According to r2SCAN, Ta₂N [P3̄1m] has a mean net Bader charge per N atom of -1.85 e.